First-principles data

Crystal, Case, Method, Remark, Result
amorphous In-Ga-Zn-O (In:Ga:Zn = 4:2:3), "In atom (neighbours O at 2.09, 2.19, 2.22 and 2.29 Å; H at 1.74 Å; nearest metal Zn at 2.92 Å; 1.74 Å from the defect) at interstitial H (charge -1; as H on metal; nearest metals In at 1.7 Å, In at 2.4 Å, In at 3.1 Å, Zn at 3.3 Å and Zn at 3.6 Å)", r2SCAN, "such values missed their lab check, which had only other elements; a learned potential made the glass; usually not the lowest form at this charge", quadrupole coupling C_Q of ¹¹⁵In -365 MHz; field-gradient asymmetry η 0.42
the aqueous cleavage of the Si-Si bond of SiH(SiH3)2-SiH3 (a cluster model of silicon) by OH⁻, "3 further explicit waters, etchant at 1 mol/L, associative path", ωB97M-V/C-PCM//B3LYP-D4, this method missed its lab check; the change with temperature is unreliable, "log10 of the Eyring rate per bond in s⁻¹ (80 °C, 1 mol/L of etchant) 3.0"
AlCl₄* ⟶ AlCl₃* + Cl* at the Al-terminated (110) facet of γ-phase TiAl, -, harmonic transition-state theory on RPBE//rev-vdW-DF2, -, "log10 of the forward rate constant in s⁻¹ (200 °C) 12.3; log10 of the forward rate constant in s⁻¹ (300 °C) 12.3; log10 of the forward rate constant in s⁻¹ (400 °C) 12.3; log10 of the backward rate constant in s⁻¹ (300 °C, per site at unit coverages) 8.5"
Co(tmeda)Cl adsorbed on Co/Si-terminated CoSi(100) precovered with 15.4 Si per nm², "1.56 nm² cell, tmeda: tetramethylethylenediamine", rev-vdW-DF2, the surface itself rearranges; an adsorbed state may be short-lived; the layer is metastable, shortest bond from adsorbate Co to surface Si 2.21 Å; longest Co-N bond length within the adsorbate 2.21 Å; longest C-N bond length within the adsorbate 1.49 Å; C-C bond length within the adsorbate 1.51 Å; Co-Cl bond length within the adsorbate 2.34 Å
H in place of O at the 180° domain wall on (010) in polar orthorhombic (Pca21) Hf0.5Zr0.5O2, "with the tetragonal pattern kept and the polar layers in register, cations ordered in planes that alternate along c, charge +1, defect at (0.25, 0.75, 0.25) of the non-polar parent's cell, 3-fold O site, one defect per 53 Å² of wall, wall moving with oxygen staying in its cation tetrahedron", PBEsol on r2SCAN+rVV10 geometries, not checked against measurements, barrier for the same area of wall without the defect 0.127 eV
a-InGaZnO₄ at a low density of 4.75 g/cm³, "O atom (bonded to 2 In, 1 Ga and 1 Zn; to 2 In and 1 Ga without the defect; 3.32 Å from the defect) at an O vacancy (charge 0; the missing O was bonded to 2 In and 1 Ga; nearest metals In at 1.5 Å, Ga at 1.9 Å, Zn at 3.0 Å, In at 3.1 Å and Ga at 3.4 Å)", LAK on r2SCAN geometries, such values missed their lab check; a learned potential made the glass; includes a lasting rearrangement of the glass, quadrupole coupling C_Q of ¹⁷O 3.30 MHz
gas-phase reaction SnH3Me → SnH2Me + H, -, a collision-limit estimate on ωB97M(2)//PBE0-D3(BJ), not checked against measurements, log10 of an upper bound on the high-pressure rate constant in s⁻¹ (200 °C) -18.2; log10 of an upper bound on the high-pressure rate constant in s⁻¹ (300 °C) -12.0; log10 of an upper bound on the high-pressure rate constant in s⁻¹ (400 °C) -7.7
gaseous Mo(C2H4)(CO), name: carbonyl(ethylene)molybdenum, binary-encounter-Bethe (BEB) theory on Hartree-Fock orbitals with an ωB97M-V threshold, not checked against measurements; Hartree-Fock's electronic state may differ from DFT's; a ground state's spin is unsure, "electron-impact ionization rate coefficient (Maxwellian electrons, kT = 2 eV) 1.1e-15 m³/s; electron-impact ionization rate coefficient (Maxwellian electrons, kT = 3 eV) 5.8e-15 m³/s; electron-impact ionization rate coefficient (Maxwellian electrons, kT = 5 eV) 2.7e-14 m³/s; electron-impact ionization rate coefficient (Maxwellian electrons, kT = 10 eV) 1.1e-13 m³/s"